Calculated properties

Compound, Space group, Theory, Bulk modulus [GPa]
VMn2NiP2, Pmc21, r²SCAN, 118